DFT-r2SCAN gives a platinum atom occupying a palladium lattice site (6-fold site) in La6Pd13Zn4 [Im-3m, #229] (1/26 substitution) a lattice constant a of 9.712 Å, a mean distance from the doped site to its 6 nearest neighbours of 2.944 Å and a change in volume per atom of -0.031 %.
DFT-r2SCAN gives V10Co [C2/m] a lattice constant a of 12.03 Å, a lattice constant b of 4.214 Å, a lattice constant c of 6.402 Å, a density of 6.675 g/cm³, a mean distance to the nearest neighbour of 2.506 Å and a β of the conventional cell of 119.4 °.